Computed values

1. rhombohedral Al3SbO7 (R3m): PBEsol lowest optical phonon at the zone centre (negative if imaginary) -47.89 cm⁻¹, mean electronic relative permittivity 3.779, long-wavelength refractive index (mean over directions) 1.944, birefringence (extraordinary less ordinary index) -0.138
2. PbSi3CGe3 (P3m1): PET-OMAD-S (machine-learned potential) lowest optical phonon at the zone centre (negative if imaginary) 48.18 cm⁻¹
3. triclinic C10H10Br2N2 (P-1): r²SCAN+D3(BJ) lowest optical phonon at the zone centre (negative if imaginary) 18.37 cm⁻¹
4. C7H7IO4 (P-1): SevenNet-0+D3(BJ) (machine-learned potential) (remark: doubtful: it relaxed to a cell whose proportions differ from the given one's by over 8%) lowest optical phonon at the zone centre (negative if imaginary) 21.23 cm⁻¹
5. monoclinic C2H6Zn (P2_1/c), P = 6 GPa: r²SCAN+D3(BJ) lowest optical phonon at the zone centre (negative if imaginary) 74.48 cm⁻¹
6. tetragonal Sn2AgLiTe2F2 (P-4m2): PET-MAD-S 1.6 (machine-learned potential) lowest optical phonon at the zone centre (negative if imaginary) -96.99 cm⁻¹
7. Ca4PSe2Cl (I4/mmm): MACE-MPA-0 (machine-learned potential) lowest optical phonon at the zone centre (negative if imaginary) 87.84 cm⁻¹
8. trigonal CrCdTlI6 (P312): SevenNet-0 (machine-learned potential) lowest optical phonon at the zone centre (negative if imaginary) 20.82 cm⁻¹
9. triclinic C6H7BrO3 (P1): rVV10 lowest optical phonon at the zone centre (negative if imaginary) 71.98 cm⁻¹
10. RbBe4P3 (R-3m): MACE-MPA-0 (machine-learned potential) lowest optical phonon at the zone centre (negative if imaginary) 71.04 cm⁻¹
11. monoclinic Al2SeS (P2/m): r2SCAN lowest optical phonon at the zone centre (negative if imaginary) 65.32 cm⁻¹
12. CoPd4Ni8 (C2/m): MACE-MPA-0 (machine-learned potential) lowest optical phonon at the zone centre (negative if imaginary) 73.81 cm⁻¹
13. Sr3RhC3P2N (Pm): PBEsol lowest optical phonon at the zone centre (negative if imaginary) 49.82 cm⁻¹
14. rhombohedral Cu2TeBr6 (R-3): r²SCAN+D3(BJ) lowest optical phonon at the zone centre (negative if imaginary) 45.20 cm⁻¹
15. trigonal Nb3Si5C8 (P3m1): SevenNet-l3i5 (machine-learned potential) lowest optical phonon at the zone centre (negative if imaginary) 47.67 cm⁻¹
16. tetragonal Zn3Ni4Fe (P4/mmm): SevenNet-l3i5 (machine-learned potential) lowest optical phonon at the zone centre (negative if imaginary) 69.52 cm⁻¹